Calculated properties

Calculations on Zr on Ga's site next to interstitial H in beta-Ga2O3 in C2/m (charge 0, at a 6-fold site of Ga, Cs symmetry, local vibrational mode: the highest of 3) with RPBE at r2SCAN's lattice yield a harmonic frequency calculated in the 80-atom host supercell with one k-point of 1513 1/cm.
Calculations on B migration by the interstitial mechanism in TaN in P-62m (at rest B takes a site of N and pushes that atom out, in the fastest direction, along [001], under 1 bar each of B2H6 and H2, as if the solution stayed dilute and no compound formed) with RPBE + harmonic transition-state theory on rescaled r2SCAN geometries and vibrations (remark: not checked against measurements; one saddle of the network is mostly a move of host atoms, with an assumed prefactor) yield a base-10 logarithm of the permeability in atoms per meter per second at 100 °C of -54.9, a base-10 logarithm of the permeability in atoms per meter per second at 400 °C of -17.9 and a base-10 logarithm of the permeability in atoms per meter per second at 800 °C of -0.6.
Calculations on Pt on Al's site in alpha-Al2O3 in R-3c (charge -2, spin 1/2, about C1 symmetry, nucleus: O with 3 Al at 1.78 to 1.88 Å, 2.54 Å from the atom with the most spin) with r2SCAN on HSE06 geometries (remark: this charge is never the stable one) yield a nuclear quadrupole coupling constant of ¹⁷O of 2.48 MHz and a net unpaired spin inside the atomic Voronoi polyhedron of 0.051 electrons.
Calculations on an O atom (bonded to 2 In, 1 Ga and 1 Zn; 3.95 Å from the defect) at an O vacancy (charge 0; the missing O was bonded to 2 In and 1 Ga; nearest metals In at 1.6 Å, Ga at 1.7 Å, In at 2.2 Å, In at 3.1 Å and Zn at 3.5 Å) in amorphous InGaZnO_x (In/Ga/Zn molar ratio 3/1/1) with r2SCAN (remark: not checked against measurements; a learned potential made the glass; with the core hole its sign may differ) yield an initial-state chemical shift of the O 1s binding energy from its mean in the defect-free film of 0.49 eV and an initial-state oxygen 1s core-electron binding energy minus that of the same atom without the defect of 0.07 eV.
Calculations on breakdown of Rh(C₂H₄)₂ already adsorbed on rhodium (100) into Rh(C₂H₄)* and C₂H₄* with rev-vdW-DF2 (remark: this method missed its lab check) yield a forward activation barrier from the adsorbed reactant of 0.25 eV.
Calculations on an ordered alloy with Ru substituting for 1 of 16 Cu atoms in Cu in Fm3̄m, No. 225 (neutral Cu15Ru cell of symmetry Im-3m, in tension along [110], other stresses relaxed) with r2SCAN (remark: run without spin, though a magnetic state lies lower at the highest stress) yield a length of the most stretched Cu–Cu bond at 7.5% tensile strain of 2.756 angstrom and a length of the most stretched Cu–Cu bond at 10% tensile strain of 2.834 angstrom.
With RPBE, we obtain for TiAl₃ in I4/mmm, No. 139 (D022 structure, in shear on (010) along [100], other stresses relaxed) a shear component of the Cauchy stress at an imposed shear strain of 21% of 18.1 GPa, a shear component of the Cauchy stress at an imposed shear strain of 24.5% of 18.4 GPa and a shear component of the Cauchy stress at an imposed shear strain of 28% of 17.7 GPa.
Calculations on a recoiling N atom in Si2N2O (sinoite structure, axes c < b < a, bonded to 3 Si, 200-atom cell at 0 K, kicked along [0.24 -0.08 -1], 35° from pointing at a bonded neighbour, on a line that passes 1.0 Å from the Si atom 1.4 Å ahead, one trajectory after a recoil of 20.6 eV) with r2SCAN (remark: not checked against measurements) yield an excess potential energy ΔE_pot over the pristine lattice at the trajectory's highest-energy snapshot of 17.17 eV.
Calculations on the C–O complex (CN–ON) in AlN (charge -1, spin 1/2, about Cs symmetry, nucleus: N with 4 Al at 1.87 to 1.90 Å, 1.9 Å from the atom with the most spin, mean of 2 alike) with DD-PBE0 on HSE06 geometries (remark: this charge is never the stable one; the sign means little, as η is near 1) yield a ¹⁴N NQCC of -0.16 MHz.
With HSE06 + one-dimensional multiphonon theory, we obtain for the P–P complex (PSi–PSi) in β-Si₃N₄ (net spin 1 μB at charge +1 and 0 μB at charge 0, in a metastable form at charge 0) (remark: one charge is never the lowest (negative U); other routes probably dominate; depends on where the coupling is taken; such values missed their lab check badly, and real capture can be far faster) a σn (direct multiphonon, 300 K, q = +1) of 3.5e-16 cm², a σn (direct multiphonon, 150 K, q = +1) of 3.3e-16 cm², a σn (direct multiphonon, 450 K, q = +1) of 5.5e-16 cm², a nonradiative electron capture coefficient at 300 K, direct multiphonon emission, for a center initially in charge state +1 of 4.8e-09 cm³/s and an apparent activation energy for thermally activated electron capture, from σn(T) near 300 K, capture at charge +1 of 0.02 eV.
Calculations on an intermediate minimum on the potential energy surface for the gas-phase ligand exchange BBr₃ + AlI₃ → BBr₂I + AlBrI₂ (singlet, with both the old and the new bonds) with PBE0-D3(BJ)//ωB97X-D3(BJ) (remark: not checked against measurements) yield a ΔH_298 with respect to the isolated reactants of -32.6 kJ/mol.
Calculations on an added O atom (bonded to 6 W at 1.96 to 2.68 Å; 3.6 Å into the electrode from the electrode's outer plane) at interstitial O (3.6 Å into the electrode from the electrode's outer plane) in a stack of W(110)/a-SiO₂/W(110) stack with 1.8 extra O atoms per nm² with LAK ΔSCF on r2SCAN geometries (remark: atoms' shifts narrowly missed their lab check; one small model of the interface; the stack has a lower, rebuilt form) yield a Fermi-level-referenced O 1s binding energy (calibrated with one measured line) of 531.85 eV.
Calculations on oxygen vacancy with 2 incorporated hydrogen atoms near the interface of amorphous La₂O₃ on amorphous SiO₂ (6.0 Å into the amorphous SiO2 from interface 1) with HISS (remark: one site in one model; a metastable level in HSE06; the passivant doesn't stay bonded at the defect; the defect moves or rebonds away from this site; includes a wider rearrangement of the stack; its rebonding leaves an atom further out short of a bond; an unsure charge correction; the same calculation in HSE06 missed its lab check) yield a (+4/+3) charge transition level above the VBM of amorphous La₂O₃ of 1.61 eV.
With HSE06 on r2SCAN geometries, we obtain for an O atom (bonded to 2 In and 2 Zn; 2.98 Å from the defect) at an O vacancy with one H 2.2 Å away (charge -1; as H on metal; the missing O was bonded to 1 In, 1 Ga and 1 Zn; the metals nearest to the vacant site are In at 1.6 Å, Ga at 1.7 Å, Zn at 2.5 Å, Zn at 2.7 Å and Ga at 3.7 Å) in InGaZnO₄ in the amorphous phase (remark: such values missed their lab check; a learned potential made the glass; metals trap two of the electrons, and in HSE06 such forms are almost never as stable as charge +1; the sign means little, as η is near 1) a ¹⁷O C_Q of -1.09 MHz.
Calculations on Nb_4/ZnO(101̄0) (wurtzite, bare surface) (lowest form found, unreacted with the surface) with HSE06+D3(BJ)//r2SCAN+rVV10 (remark: the same calculation in r2SCAN+rVV10 missed its lab check; rests on an intact structure that is metastable against reacting with the surface; the flat form isn't level) yield a cluster binding energy per atom vs. separated adatoms on the surface (positive = bound) of 1.44 eV, an E_bind per atom, free-atom reference (positive = stable) of 4.72 eV and an energy required to break up into separate 2- and 2-atom clusters on the surface of 1.79 eV.
Calculations on the second intermediate in the aqueous cleavage of the Si-N bond of Si(OH)3-NHSi(OH)3 (a cluster model of silicon nitride) by HF2⁻ with NH4⁺ (3 further explicit waters, etchant at 1 mol/L, its parts already together, associative path; at this point: adduct) with ωB97M-V/SMD//B3LYP-D4 yield a Wiberg bond index of the Si–N bond to the leaving group of 0.39, an intrinsic atomic orbital (IAO) charge on the Si center of 1.91 e, an intrinsic atomic orbital (IAO) charge of the departing nitrogen of -0.97 e and a WBI(Si–F, new bond) of 0.53.
With r2SCAN+rVV10, we obtain for a shorted capacitor of wurtzite Zn0.67Mg0.33O (0001) between Hf(0001) electrodes (8 cation planes thick, ordered alloy with zigzag chains of the rarer cation, hcp Hf strained to fit the film, single domain, at the interface that the polarization points away from) (remark: not checked against measurements; an interface reacted) a distance between the film's outermost cation plane and the first electrode plane of 2.27 angstrom, an electrode rumpling (first atomic layer) of 0.01 angstrom, an areal Bader charge density of the nearer half of the electrode of 16.90 e/nm², a mean Bader charge on the outermost oxygen atoms of the film of -1.48 e and a furthest extent of the film's oxygen beyond its last cation layer towards the electrode of 3.62 angstrom.
Calculations on the protolysis reaction IrCl(CO)₃(g) + (CH₃)₃CNH₂(g) → Ir((CH₃)₃CNH)(CO)₃(g) + HCl(g) with ωB97M-V//ωB97X-D3(BJ) (remark: this method missed its lab check on transition metals' reaction enthalpies) yield a ΔH of reaction at 298 K of 99.5 kJ/mol, a reaction Gibbs free energy (T = 100 °C, p = 1 bar) of 112.1 kJ/mol, a reaction Gibbs free energy (T = 200 °C, p = 1 bar) of 115.8 kJ/mol, a reaction Gibbs free energy (T = 300 °C, p = 1 bar) of 119.4 kJ/mol and a reaction Gibbs free energy (T = 400 °C, p = 1 bar) of 123.0 kJ/mol.
Calculations on a single Mo adatom at a B step (with a triangular microfacet) of Re(0001) with PBEsol (remark: the same calculation in r2SCAN+rVV10 missed its lab check on metal adatoms) yield an E_ads(step foot) relative to the gas-phase atom (negative = exothermic) of -6.679 eV.
Calculations on the V_Ti–S complex in Ti₅Si₃ in P6₃/mcm, No. 193 (the lowest of the inequivalent Ti sites, S next to 5 Ti) with r2SCAN yield a minimum S-Ti distance of 2.35 angstrom and a S offset from the closest perfect-lattice Ti position (a vacancy) of 2.14 angstrom.
With r2SCAN+rVV10, we obtain for the band of the bend of OH bonded to Hf and Si (mixed with the bend of OH bonded to Si; one mode per cell) at the reacting site after the step Hf-O-H* + AlMe3 → Hf-O-AlMe2* + CH4 (earlier: HfCl4 binds at O-H and loses Cl as HCl, then H2O replaces the grafted group's Cl with OH, releasing HCl (three times)) on OH-terminated α-cristobalite SiO₂(101) with 4.9 single Si-OH groups per nm² (1.6 nm² cell) (remark: the product may have lower forms) a relative contribution of the named vibration to the band of 64 %.
Calculations on TiBr₄(ads) → TiBr₃(ads) + Br(ads) on C54 TiSi₂(111) (Si termination, N(CH₃)₂ precoverage 3.7 nm⁻²) (1.36 nm² cell) with r2SCAN+rVV10//rev-vdW-DF2 (remark: the same calculation in rev-vdW-DF2 missed its lab check on clean surfaces' barriers; an adsorbed state may be short-lived; the surface itself rearranges; the layer rearranges into a higher form than its reference, and a lower one may exist; the barrier may be far too high, as the top wasn't joined to the reactant; no saddle, as the path falls straight to the products) yield a barrier along the proposed path, relative to the adsorbed reactant of 1.37 eV.
With rev-vdW-DF2//r2SCAN+rVV10, we obtain for pyridine adsorbed on graphite(0001) (coverage 0.77 per nm², intact) an adsorption energy (negative if bound) of -0.46 eV.
Calculations on an O atom (bonded to 1 In and 3 Zn at 1.97 to 2.15 Å) in In-Zn-O in the amorphous phase (In:Zn at. ratio 1:5) (defect-free, quenched sample 5) with r2SCAN (remark: such values missed their lab check; a learned potential made the glass) yield a ¹⁷O C_Q of -2.10 MHz and an asymmetry parameter η of the electric field gradient tensor of 0.60.
With r2SCAN, we obtain for an extra Hf atom in amorphous Ru37Ta37N26 (relaxed from the largest voids, mean over sites) (remark: a learned potential made the glass) a Bader charge of Hf at rest of 1.96 e, a volume assigned to hafnium at rest by Bader partitioning of the charge density of 11.4 Å³, a magnetic moment of Hf at rest of 0 μ_B and a first-neighbour distance of the Hf atom at its local energy minimum of 2.08 angstrom.
With ωB97X-D3(BJ), we obtain for the ligand-exchange pathway from MoO₂F₂ + SiCl₄ to MoO₂ClF + SiCl₃F in the gas phase a R_Mo–F (reacting bond in reactant 1) of 1.84 angstrom, a Mo–F Mayer bond order in the first reactant (reacting bond) of 0.82, a Hirshfeld stockholder charge of the first reactant's molybdenum atom of 1.10 e, a length of the reacting Si–Cl bond in the second reactant of 2.02 angstrom, a Si-Cl Mayer BO (reacting bond, reactant 2) of 1.25 and a Hirshfeld charge at the Si center of the second reactant of 0.34 e.
Calculations on AlMe2(OiPr) adsorbed on W(110), with half a layer of O in threefold hollows (2×1) (coverage 0.88 per nm², reacted: split into AlC4H10O (on O and W) and CH3 (on W), 1 Al-C bond opened) with r2SCAN+rVV10 (remark: not checked against measurements; counts from the monomer, though the vapour can be largely dimers; other products may be lower) yield a reactive chemisorption energy, gas-phase reference (negative = exothermic) of -2.86 eV.
Calculations on a Ga atom (with a share of the trapped electrons; neighbours O at 1.87, 1.97 and 2.11 Å; nearest metal In at 2.64 Å; 1.78 Å from the defect) at an O vacancy (charge 0; the missing O was bonded to 2 In and 1 Ga; nearest metals In at 1.6 Å, Ga at 1.8 Å, In at 2.7 Å, Ga at 3.0 Å and Ga at 3.3 Å) in In-Ga-O in the amorphous phase (In:Ga at. ratio 1:2) with r2SCAN (remark: not checked against measurements; a learned potential made the glass; with the core hole its sign may differ) yield an initial-state chemical shift of the Ga 1s binding energy from its mean in the defect-free film of 0.41 eV and an initial-state gallium 1s core-electron binding energy minus that of the same atom without the defect of 0.10 eV.
With PBEsol on HSE06 geometries, we obtain for a Si vacancy (charge -3; spin moment 1 μB; 6.8 Å into the 4H-SiC from the interface; nearest its centre are C at 2.0 Å, C at 2.1 Å and C at 2.1 Å) in a stack of SiO₂ on a 4H-SiC(112̄0) substrate (remark: atoms' shifts narrowly missed their lab check; one small model of the interface) an initial-state ΔBE(Si 2p) due to the defect (single atom, highest ΔBE of 3 site types 3.0 Å from defect center) of -1.38 eV, an initial-state Si 2p BE shift due to the defect for the atom with the lower of 2 distinct values 3.1 Å from its center of -1.51 eV, a defect-induced ΔEB(Si 2p) (initial state, averaged over 3 atoms 3.1 Å from the defect center, higher of 2 distinct values there) of -1.20 eV and a defect-induced initial-state C 1s core-level shift for one atom 3.2 Å from the defect center of -1.25 eV.
With PW6B95-D3(BJ) on a saddle from the learned potential OrbMol-v2, we obtain for the gas-phase protolysis Zr(CH3O)3Cl + CH3OH → Zr(CH3O)4 + HCl (remark: not checked against measurements; DFT didn't confirm this saddle) a saddle-point electronic energy on the singlet PES relative to the reactant asymptote of 22.1 kJ/mol.
Calculations on the vanadium interstitial in rutile GeO₂ in P4₂/mnm, No. 136 (in the lowest form on its migration path) with PBEsol (remark: not checked against measurements) yield a defect relaxation volume in charge state +2 at EF = E_VBM of 19.5 Å³ and a relaxation volume in charge state +2 with the Fermi level at the conduction band minimum of 35.9 Å³.
With RPBE//rev-vdW-DF2, we obtain for CH₃N(CH₃)CH₂C(CH₃)O on the Al-terminated (100) surface of NiAl (remark: the same calculation in rev-vdW-DF2 missed its lab check) an adsorption energy E_ads (negative = bound) of -1.82 eV and a formation energy referenced to gas-phase CH₄, H₂O, NH₃ and H₂ of 4.55 eV.